- CuGaGeSiAs4 (I-4, tetragonal): r2SCAN bulk modulus B0 77 GPa
- Na3CaFe2(PO4)3 (R-3c, rhombohedral): r²SCAN+U bulk modulus B0 107 GPa
- As2Te2S (R-3m, rhombohedral): r²SCAN+D4 bulk modulus B0 35 GPa
- AgUS3 (R3c, rhombohedral): r2SCAN bulk modulus B0 70 GPa
- ScHfPS2 (P3m1, trigonal): r2SCAN bulk modulus B0 33 GPa
- HfGe (Cmcm): r2SCAN bulk modulus B0 136 GPa
- Cs3NiO2(O2) (P-1, triclinic): r²SCAN+U bulk modulus B0 29 GPa
- YBiGaSbO7 (Ima2, orthorhombic): r2SCAN bulk modulus B0 153 GPa
- Pb2LaAl3O8 (Pn-3m, cubic): r2SCAN bulk modulus B0 104 GPa
- NaNbSe2 (P63/mmc): r²SCAN+rVV10 bulk modulus B0 71 GPa
- Dy2Ge2O7 pyrochlore: r2SCAN bulk modulus B0 221 GPa
- SrInGaAs2 (P63mc): r2SCAN bulk modulus B0 53 GPa
- MgZnBe4N4 (P-3m1): r2SCAN bulk modulus B0 205 GPa
- AlTa2O6 (P42/mnm): r2SCAN bulk modulus B0 259 GPa
- SrLa2Nb2WO12 (I41/a, tetragonal): r2SCAN bulk modulus B0 101 GPa
- Sc2AsSe (P4/mmm): r2SCAN bulk modulus B0 91 GPa
- Ni2MnS3 (R3m): r2SCAN bulk modulus B0 100 GPa
- Tc3N (P-6m2, hexagonal): r2SCAN bulk modulus B0 356 GPa
- Ba9Mn7O21 (R-3c, rhombohedral): r2SCAN bulk modulus B0 107 GPa
- HfZr2TiPt4 (Pm): r2SCAN bulk modulus B0 183 GPa
- VF3 (Cmcm, orthorhombic): r2SCAN bulk modulus B0 30 GPa
- SbAsSe3 (R3m, rhombohedral): r²SCAN+rVV10 bulk modulus B0 38 GPa
- Li2FeRhO4 (P2/m, monoclinic): r²SCAN+U bulk modulus B0 131 GPa
- Pd2Ga2Al (P-3m1): r2SCAN bulk modulus B0 133 GPa
- YTc2 (Pnnm, orthorhombic), no spin: r2SCAN bulk modulus B0 156 GPa
- Rb5HoO4 (Pmmn, orthorhombic): r²SCAN+rVV10 bulk modulus B0 35 GPa
- Ag2SiTe3 (Cc, monoclinic): r²SCAN+rVV10 bulk modulus B0 34 GPa
- NiMn(BO3)2 (R-3, rhombohedral): r²SCAN+U bulk modulus B0 184 GPa
- MgIn3SnP5 (P1, triclinic): r²SCAN+rVV10 bulk modulus B0 68 GPa
- CsPbAs (P63mc): r²SCAN+rVV10 bulk modulus B0 25 GPa
- ZnSb2O6 (P42/mnm, tetragonal): r2SCAN bulk modulus B0 196 GPa
- AlCl3 (I4132, cubic): r2SCAN bulk modulus B0 19 GPa